First-principles data

SiC [P63mc], interstitial N at the Si core of the basal 90° Shockley partial, 4H polytype, Burgers vector 1/3⟨1-100⟩, line along ⟨11-20⟩, glide plane (0001), core structure: glide set, with the single-period reconstruction, one defect per 12.3 Å of line by HSE06 on r²SCAN geometries (remark: not checked against measurements) → charge transition level ε(0/-1) in the bulk, relative to the VBM 1.99 eV
ZnSe [F-43m], Cu interstitial at the Zn-core 30° Shockley partial dislocation, Burgers vector 1/6⟨112⟩, line along ⟨110⟩, glide plane (111), core structure: glide set, unreconstructed, one defect per 16.0 Å of line by r2SCAN (remark: not checked against measurements; includes the potential of a charged line, which depends on the cell) → core-site defect level (+1/-1) above bulk E_v 1.09 eV
ZnS [F-43m], substitutional Cu on the Zn site at a perfect screw dislocation, Burgers vector 1/2⟨110⟩, line along ⟨110⟩, core structure: shuffle set, in the middle of a six-membered ring, one defect per 15.2 Å of line by r2SCAN (remark: not checked against measurements) → core-site defect level (0/-1) above bulk E_v 0.91 eV, charge transition level ε(0/-1) in the bulk, relative to the VBM 0.71 eV
Si [Fd-3m], vacancy-type Frank partial with interstitial Zr at its core,, Burgers vector 1/3⟨111⟩, line along ⟨110⟩, fault plane (111), core structure: 5/7 ring, with every atom fourfold, one defect per 15.4 Å of line by HSE06 on r²SCAN geometries (remark: not checked against measurements) → charge transition level ε(0/-1) in the bulk, relative to the VBM 1.07 eV
GaP [F-43m], Si_P at the Ga core of the 90° Shockley partial dislocation, Burgers vector 1/6⟨112⟩, line along ⟨110⟩, glide plane (111), core structure: glide set, with the double-period reconstruction, one defect per 15.4 Å of line by r2SCAN (remark: not checked against measurements) → charge transition level ε(0/-1) in the bulk, relative to the VBM 0.08 eV
Ge [Fd-3m], Ge-site S impurity at the 30-degree Shockley partial dislocation, Burgers vector 1/6⟨112⟩, line along ⟨110⟩, glide plane (111), core structure: glide set, with its core atoms paired along the line, one defect per 16.1 Å of line by r2SCAN (remark: not checked against measurements) → charge transition level ε(+2/+1) in the bulk, relative to the VBM 0.09 eV, charge transition level ε(+1/0) in the bulk, relative to the VBM 0.31 eV
GaN [P63mc], Ga-site Be at a full basal ⟨a⟩ screw dislocation, Burgers vector 1/3⟨11-20⟩, line along ⟨11-20⟩, core structure: shuffle set, in the middle of a six-membered ring, one defect per 12.7 Å of line by r2SCAN (remark: not checked against measurements) → core-site defect level (0/-1) above bulk E_v 0.61 eV
GaAs [F-43m], S_As at the As core of the vacancy-type Frank partial dislocation, b = 1/3⟨111⟩, line direction ⟨110⟩, stacking fault on (111), lowest-energy core structure found, one defect per 16.0 Å of dislocation line by r2SCAN (remark: not checked against measurements; includes the potential of a charged line, which depends on the cell) → core-site defect level (+1/-1) above bulk E_v 0.66 eV
C [Fd-3m], interstitial Na at the 90° Shockley partial, Burgers vector 1/6⟨112⟩, line along ⟨110⟩, glide plane (111), core structure: glide set, with the double-period reconstruction, one defect per 10.1 Å of line by r2SCAN (remark: not checked against measurements) → core-site defect level (+1/0) above bulk E_v 1.90 eV, core-site defect level (0/-1) above bulk E_v 3.00 eV, core-site defect level (-1/-2) above bulk E_v 3.77 eV, charge transition level ε(+1/0) in the bulk, relative to the VBM 3.20 eV, charge transition level ε(0/-1) in the bulk, relative to the VBM 3.87 eV
AlAs [F-43m], C on As's site at the Al core of the 30° Shockley partial, Burgers vector 1/6⟨112⟩, line along ⟨110⟩, glide plane (111), core structure: glide set, with its core atoms paired along the line, one defect per 16.1 Å of line by HSE06 on r²SCAN geometries (remark: not checked against measurements; includes the potential of a charged line, which depends on the cell) → core-site defect level (+1/-1) above bulk E_v 1.31 eV
AlSb [F-43m], Sb_Al at the Al core of the 30° Shockley partial dislocation, Burgers vector 1/6⟨112⟩, line along ⟨110⟩, glide plane (111), core structure: glide set, with its core atoms paired along the line, one defect per 17.5 Å of line by r2SCAN (remark: not checked against measurements) → charge transition level ε(+2/+1) in the bulk, relative to the VBM 0.28 eV, charge transition level ε(+1/0) in the bulk, relative to the VBM 0.71 eV
InP [F-43m], V_In defect at the 30° Shockley partial with In core, Burgers vector 1/6⟨112⟩, line along ⟨110⟩, glide plane (111), core structure: glide set, with its core atoms paired along the line, one defect per 16.7 Å of line by HSE06 on r²SCAN geometries (remark: not checked against measurements; includes the potential of a charged line, which depends on the cell; a neighbour fills the vacancy at the core or in the bulk) → core-site defect level (+1/-1) above bulk E_v 1.05 eV